r2SCAN+U predicts that O3-VNaO₂ has a crystal density of 4.21 g/cm3 and a decomposition energy (negative if stable) of -51 meV atom⁻¹.